Within r2SCAN, a (001)-oriented In2S2Se surface [C2/c] (d_slab = 11.9 Å) is found to have an ionization energy of 6.68 eV.
Experiment gives GaP (F-43m) an ionisation energy of 6 eV (approximate). The (0001) surface of GaP (gallium phosphide) [R-3m] (d_slab = 6.4 Å) was studied in PBEsol, where its ionization energy equals 4.94 eV.
a (11-20)-oriented LaLi2NaP2 surface [P-3m1] (d_slab = 4.3 Å) was studied in MS0, where its ionization energy equals 3.78 eV.
Within HSE12s, the (110) surface of K2LiInAs2 [Cmce] (14.8 Å film) is found to have an ionization energy of 3.87 eV.
Within mTASK, the (100) surface of Cd4HgSeTe4 [Imm2] (9.1 Å film) is found to have an ionization energy of 5.49 eV.
In experiments on SnS2 (P-3m1), the ionisation energy is 6.44 eV (single crystal, 300 K, slight surface contamination, possible band bending, XPS). A sheet of 2H-SnS2 [P-3m1] (5 layers) was studied in r2SCAN+D3(BJ), where its ionization energy equals 7.01 eV.
Within r2SCAN+D3(BJ), a two-dimensional structure of GaSF [R3m] (number of layers: 1) (remark: doubtful) is found to have an ionization energy of 7.37 eV.
a (110)-oriented SnSi3C2Ge2 surface [Fmm2] (d_slab = 12.3 Å) was studied in BEEF-vdW, where its ionization energy equals 4.91 eV.
The (100) surface of Ca2SnO4 (calcium orthostannate) [Pbam] (d_slab = 14.3 Å) was studied in PBEsol, where its ionization energy equals 5.63 eV.
Within HSE06, a slab cut parallel to the (100) plane of CuAuRb2Te2 (roughly 8 angstroms thick, using the ordered phase's crystallographic axes, outermost rubidium atoms replaced by cesium) is found to have an ionization energy of 3.71 eV.
a (110)-oriented Na5H4F surface [C2/m] (d_slab = 9.5 Å) was studied in HSE06, where its ionization energy equals 4.77 eV.
Within r2SCAN+D3(BJ), a two-dimensional structure of Bi4Sb2S2Te7 [P1] (number of layers: 1) (remark: doubtful) is found to have an ionization energy of 5.65 eV.
Within r2SCAN+rVV10, a (001)-oriented PbTe2 surface [Pa-3] (d_slab = 11.4 Å) is found to have an ionization energy of 4.39 eV.
Within r2SCAN+D3(BJ), a two-dimensional structure of NbTeI3 [P2/c] (2-layer slab) is found to have an ionization energy of 5.29 eV.
Within PBEsol, a (010)-oriented double perovskite PtCoLa2O6 surface (d_slab = 11.6 Å) is found to have an ionization energy of 4.78 eV.
The (100) surface of BaCaCdAs2 [Cmc21] (6.6 Å film) was studied in r2SCAN+rVV10, where its ionization energy equals 3.81 eV.
Within r2SCAN, a two-dimensional structure of Sb2S2Te [R3m] (number of layers: 1) (remark: doubtful) is found to have an ionization energy of 5.09 eV.
Within rVV10, a two-dimensional structure of Sn3ZrSe8 [P2/m] (2-layer slab) is found to have an ionization energy of 6.14 eV.
a (001)-oriented ZrMgN2 surface [Pnma] (d_slab = 11.1 Å) was studied in TM, where its ionization energy equals 3.62 eV.
a (11-20)-oriented TlRbI2 surface [R3m] (d_slab = 12.3 Å) was studied in r2SCAN, where its ionization energy equals 5.28 eV.
a (11-20)-oriented TlYGeBr6 surface [P312] (d_slab = 3.6 Å) was studied in PBEsol (remark: doubtful: the cell's symmetry or starting geometry may have kept it from a lower structure), where its ionization energy equals 6.26 eV.
a (110)-oriented NiK2O2 surface [I4/mmm] (d_slab = 11.1 Å) was studied in HSE06, where its ionization energy equals 5.08 eV.
a (010)-oriented Ga6PAs5 surface [Cm] (d_slab = 6.0 Å) was studied in PBEsol, where its ionization energy equals 5.09 eV.
Within PBEsol, the (100) surface of Ba2ThAg2Se5 [C2/m] (19.0 Å film) is found to have an ionization energy of 4.32 eV.
A two-dimensional structure of SbS2 [C2/m] (number of layers: 1) was studied in rVV10, where its ionization energy equals 5.59 eV.
a (010)-oriented arsenopyrite-type FeAsTe surface (d_slab = 12.1 Å) was studied in HSE06, where its ionization energy equals 5.75 eV.
Within SG4, the (100) surface of LiMgCl2Br [P21/m] (12.5 Å film) is found to have an ionization energy of 7.18 eV.
Within TASK, the (110) surface of KTlSe3 [Cmc21] (18.0 Å film) is found to have an ionization energy of 4.65 eV.
Within TASK, a two-dimensional structure of ZnSnSSe [P3m1] (3-layer slab) (remark: doubtful) is found to have an ionization energy of 4.95 eV.
Within PBEsol, a (001)-oriented ordered SrSe0.8Te0.2 surface [I4/m] (d_slab = 9.4 Å) is found to have an ionization energy of 4.51 eV.
Within r2SCAN, the (11-20) surface of Li2YO6I [R-3] (10.3 Å film) is found to have an ionization energy of 6.76 eV.
a (100)-oriented AlTa2O6 surface [P42/mnm] (d_slab = 9.3 Å) was studied in TASK, where its ionization energy equals 4.66 eV.